formula	symmetry	method	result	experiment
NaTlBi2	P4/mmm	r2SCAN+rVV10	D_calc 9.04 g/cm³; formation energy with respect to competing phases 22 meV atom⁻¹; cohesive energy (E_coh) 2.33 eV atom⁻¹; density of states at the Fermi energy 0.38 per eV per atom	-
LiMgNiIn	F-43m	r²SCAN	D_calc 5.47 g/cm³; formation energy with respect to competing phases -4 meV atom⁻¹; cohesive energy (E_coh) 2.85 eV atom⁻¹; density of states at the Fermi energy 0.39 per eV per atom	-
Ba2Au2Al6Si3	I4mm	r²SCAN	D_calc 5.63 g/cm³; formation energy with respect to competing phases 33 meV atom⁻¹; cohesive energy (E_coh) 4.01 eV atom⁻¹; density of states at the Fermi energy 0.33 per eV per atom	-
Li3MoF5	Cm	r2SCAN+U	D_calc 3.41 g/cm³; formation energy with respect to competing phases 226 meV atom⁻¹	-
Th2PoO6	Imm2	r²SCAN	D_calc 9.85 g/cm³; cohesive energy (E_coh) 6.58 eV atom⁻¹	-
PdAu2Cd	P4/mmm	r²SCAN	D_calc 14.83 g/cm³; formation energy with respect to competing phases -27 meV atom⁻¹; cohesive energy (E_coh) 3.31 eV atom⁻¹; density of states at the Fermi energy 0.21 per eV per atom	-
La3Si3F2	Cmcm	r2SCAN+rVV10	D_calc 5.39 g/cm³; formation energy with respect to competing phases 11 meV atom⁻¹; cohesive energy (E_coh) 5.66 eV atom⁻¹; density of states at the Fermi energy 0.26 per eV per atom	-
PrO(NO3)	Pcca	r2SCAN+rVV10	D_calc 4.87 g/cm³	-
La3BeCl3	Pm-3m	r2SCAN+rVV10	D_calc 4.40 g/cm³; cohesive energy (E_coh) 4.59 eV atom⁻¹; density of states at the Fermi energy 0.247 per eV per atom	-
xenon dichloride	P42/mnm	r2SCAN+D3	D_calc 2.31 g/cm³	-
RhGa3	P42/mnm	r²SCAN	D_calc 7.50 g/cm³; formation energy with respect to competing phases 16 meV atom⁻¹; cohesive energy (E_coh) 3.92 eV atom⁻¹; density of states at the Fermi energy 0.15 per eV per atom	-
SrCuSn2	Cmcm	r²SCAN	D_calc 6.33 g/cm³; formation energy with respect to competing phases -11 meV atom⁻¹; cohesive energy (E_coh) 3.52 eV atom⁻¹; density of states at the Fermi energy 0.33 per eV per atom	-
Li2ZnGe	F-43m	r²SCAN	D_calc 4.45 g/cm³; formation energy with respect to competing phases 25 meV atom⁻¹; cohesive energy (E_coh) 2.49 eV atom⁻¹	Li2ZnGe (low-temperature β, Li2ZnSi type, P-3m1): density 3.77 g/cm³ (X-ray density, X-ray diffraction)
Li2PO2N	Cmc21	r2SCAN+rVV10	D_calc 2.67 g/cm³; formation energy with respect to competing phases -6 meV atom⁻¹; cohesive energy (E_coh) 4.97 eV atom⁻¹	-
Zr2Ge	I4/mcm	r²SCAN	D_calc 7.05 g/cm³; formation energy with respect to competing phases -25 meV atom⁻¹; cohesive energy (E_coh) 5.89 eV atom⁻¹; density of states at the Fermi energy 0.45 per eV per atom	-
LuGaF6	P42/mcm	r²SCAN	D_calc 6.51 g/cm³; formation energy with respect to competing phases 60 meV atom⁻¹; cohesive energy (E_coh) 5.14 eV atom⁻¹	-
CuThNSe	P4/nmm	r²SCAN	D_calc 8.91 g/cm³; formation energy with respect to competing phases -14 meV atom⁻¹; cohesive energy (E_coh) 5.74 eV atom⁻¹	-
PdBiAs	P213	r2SCAN+rVV10	D_calc 10.00 g/cm³; cohesive energy (E_coh) 3.60 eV atom⁻¹; density of states at the Fermi energy 0.322 per eV per atom	-
Ba2CdP2	Cmc21	r2SCAN+rVV10	D_calc 4.93 g/cm³; formation energy with respect to competing phases -48 meV atom⁻¹; cohesive energy (E_coh) 3.66 eV atom⁻¹	-
Li6Pt7Al16	R-3m	r²SCAN	D_calc 7.50 g/cm³; formation energy with respect to competing phases 67 meV atom⁻¹; cohesive energy (E_coh) 4.46 eV atom⁻¹; density of states at the Fermi energy 0.18 per eV per atom	-
Na3AuCd2S2	R-3m	GGA-PBE	D_calc 4.90 g/cm³; formation energy with respect to competing phases 52 meV atom⁻¹; cohesive energy (E_coh) 2.44 eV atom⁻¹; density of states at the Fermi energy 0.11 per eV per atom	-
BaAu2H2	R3m	GGA-PBEsol	D_calc 9.12 g/cm³; density of states at the Fermi energy 0.21 per eV per atom	-
LaCuGe3	I4mm	r²SCAN	D_calc 7.09 g/cm³; formation energy with respect to competing phases 102 meV atom⁻¹; cohesive energy (E_coh) 4.33 eV atom⁻¹; density of states at the Fermi energy 0.31 per eV per atom	-
LiAgGa2	Fm-3m	r²SCAN	D_calc 6.57 g/cm³; density of states at the Fermi energy 0.27 per eV per atom	-